Calculated properties

r2SCAN+U run on VRu₂O₄F₂ (Pmn2₁) finished: average volume per atom = 11.0 Å³/atom
r²SCAN run on Zr2AuIn2 (P-4m2) finished: net magnetic moment μ = 0.00 μB/atom
HSE run on SrCsSi₂NH₆F₂₂ (P1) finished: calculated band-gap energy = 6.95 eV
r2SCAN+U run on Fe₂FrCl₇ (C2/c) finished: largest local moment = 3.88 Bohr magnetons, saturation magnetization = 0.00 T, energy of the lowest non-ferromagnetic order relative to the ferromagnetic state = -31 meV per magnetic atom